Computed values

gaseous Rh(acac)3⁻ (doublet, anion of: tris(acetylacetonato)rhodium) was studied in ωB97X-D3(BJ), where its shortest Rh–O bond length (central atom to ligand) equals 2.045 Å, its longest center-to-ligand Rh–O distance equals 2.383 Å, its narrowest O–Rh–O angle equals 87 degrees and its widest O–Rh–O angle equals 179 degrees.